DFT results

1. InSbTe3, sheet: DFT (PBEsol) (remark: doubtful) ionisation energy 4.85 eV